{"formula": "amorphous SiO2 with a surface OH density of 4.1 nm⁻²", "case": "etch step (*O)3SiF + HCOOH(g) → (*O)2SiF(OCHO) + *OH (HCOOH breaking the Si-O back bond), at the silicon atom that originally has one 1.59 Å Si-F bond and 1.60, 1.61 and 1.63 Å Si-O bonds, losing the 1.63 Å bond, 1.45 nm² per cell", "xc": "r²SCAN+rVV10", "remark": "one patch of a glass that a learned potential made; one site of one small amorphous model; the reference surface relaxed to a lower form; the surface is metastable, as it has a lower form", "newly formed Si–O bond distance in the product state [Å]": 1.64, "newly formed O–H bond distance in the product state [Å]": 0.97}